First-principles data

When monoclinic NbTiSiGe (Pm) (at the lattice parameters of ZrTiSiGe) is calculated with LDA, the mean density of states in a window of roughly ±0.2 eV centred on E_F is 0.617 states/eV per atom.

We ran r2SCAN+D3(BJ)-ATM on tetragonal titanium vanadium oxide (TiVO4) (I-4m2) (initial structure: I-4m2) and found that its mean density of states in a window of roughly ±0.2 eV centred on E_F is 0.549 states/eV per atom, its spin polarization near the Fermi level is 99.99 % and its maximum local spin moment is 0.860 μ_B.

We ran PBE on hexagonal tantalum diboride and found that its mean density of states in a window of roughly ±0.2 eV centred on E_F is 0.355 states/eV per atom and its average Fermi velocity is 8.448 10⁵ m/s.

When MnCoPd3Ni3 (P4mm) (+2% uniaxial strain along [001]) is calculated with PBE, the mean density of states in a window of roughly ±0.2 eV centred on E_F is 1.078 states/eV per atom, the spin polarization near the Fermi level is -64.41 %, the maximum local spin moment is 3.592 μ_B, the strain energy per atom is 1.885 meV atom⁻¹ and the uniaxial stress σ (positive in tension) is 2.519 GPa.

We ran LDA (VWN) on monoclinic intermetallic CoRu2Ni (Cm) and found that its mean density of states in a window of roughly ±0.2 eV centred on E_F is 1.386 states/eV per atom, its average Fermi velocity is 2.990 10⁵ m/s, its spin polarization near the Fermi level is -12.49 % and its maximum local spin moment is 0.627 μ_B.

When rocksalt cadmium(II) telluride (Fm-3m) is calculated with PBE+D4, the mean density of states in a window of roughly ±0.2 eV centred on E_F is 0.430 states/eV per atom and the average Fermi velocity is 5.565 10⁵ m/s.

We ran PBE+SOC on a 2D form of tungsten vanadium sulfide (WVS4) (+1.6% equibiaxial in-plane strain) and found that its mean density of states in a window of roughly ±0.2 eV centred on E_F is 0.478 states/eV per atom.

We ran PBE on rhombohedral tantalum niobium nitride (TaNb4N5) (R-3m) (remark: doubtful) and found that its mean density of states in a window of roughly ±0.2 eV centred on E_F is 0.428 states/eV per atom.

When rhombohedral zirconium vanadium nitride (ZrVN2) (R-3m) is calculated with WC, the mean density of states in a window of roughly ±0.2 eV centred on E_F is 0.481 states/eV per atom and the average Fermi velocity is 4.521 10⁵ m/s.

We ran RPBE on LaIrSi3 (I4mm) and found that its mean density of states in a window of roughly ±0.2 eV centred on E_F is 0.330 states/eV per atom.

When hexagonal WSiC2 (P63mc) (ε_[11-20] = -3%, uniaxial) is calculated with optB88-vdW, the mean density of states in a window of roughly ±0.2 eV centred on E_F is 0.371 states/eV per atom.

We ran PBE on hexagonal intermetallic YSc (P-6m2) (+1.5% [0001] uniaxial strain, lateral dimensions fixed) and found that its mean density of states in a window of roughly ±0.2 eV centred on E_F is 1.973 states/eV per atom and its average Fermi velocity is 2.484 10⁵ m/s.

When B2 lithium auride (applied [001]–[110] shear of +3.6%) is calculated with RPBE, the mean density of states in a window of roughly ±0.2 eV centred on E_F is 0.229 states/eV per atom, the average Fermi velocity is 11.33 10⁵ m/s, the strain energy per atom is 2.370 meV atom⁻¹ and the stress in shear is 1.360 GPa.

When tetragonal molybdenum cobalt nickel silicide (MoCoNiSi6) (I4mm) (+1.5% (001) biaxial strain) is calculated with PBE, the mean density of states in a window of roughly ±0.2 eV centred on E_F is 0.344 states/eV per atom, the strain energy per atom is 3.970 meV atom⁻¹ and the mean in-plane stress σ_∥ (positive = tensile) is 3.144 GPa.

When rhombohedral K2MoCl3Br3 (R3m) (ε_[0001] = -2.25%, uniaxial) is calculated with LDA, the mean density of states in a window of roughly ±0.2 eV centred on E_F is 0.596 states/eV per atom, the spin polarization near the Fermi level is 99.99 % and the maximum local spin moment is 1.628 μ_B.

When trigonal intermetallic Co3Ni4Cu3 (P3m1) is calculated with PBEsol, the mean density of states in a window of roughly ±0.2 eV centred on E_F is 0.929 states/eV per atom, the spin polarization near the Fermi level is -56.24 % and the maximum local spin moment is 1.758 μ_B.

When cubic intermetallic RbPdIn (F-43m) (external pressure of 1.5 GPa) is calculated with MS2, the mean density of states in a window of roughly ±0.2 eV centred on E_F is 0.525 states/eV per atom and the average Fermi velocity is 4.500 10⁵ m/s.

When rhombohedral intermetallic WMo3 (R-3m) is calculated with AM05, the mean density of states in a window of roughly ±0.2 eV centred on E_F is 0.567 states/eV per atom and the average Fermi velocity is 7.644 10⁵ m/s.

We ran revPBE on hexagonal intermetallic BaPt5 (P6/mmm) and found that its mean density of states in a window of roughly ±0.2 eV centred on E_F is 0.633 states/eV per atom.

When SnGe (Cm) is calculated with PBE, the mean density of states in a window of roughly ±0.2 eV centred on E_F is 0.432 states/eV per atom.

When trigonal InGaAsSb (P3m1) (-1% (0001) biaxial strain) is calculated with r2SCAN, the mean density of states in a window of roughly ±0.2 eV centred on E_F is 0.090 states/eV per atom.

We ran WC on ZrTiN2 (P4/mmm) (+1% uniaxial strain along [001], other dimensions held) and found that its mean density of states in a window of roughly ±0.2 eV centred on E_F is 0.435 states/eV per atom.

When orthorhombic intermetallic TiPtCuAl3 (Amm2) (external pressure of 1.5 GPa) is calculated with r2SCAN, the mean density of states in a window of roughly ±0.2 eV centred on E_F is 0.422 states/eV per atom.

When SnSe (P63/mmc) is calculated with revPBE (remark: doubtful), the mean density of states in a window of roughly ±0.2 eV centred on E_F is 0.139 states/eV per atom.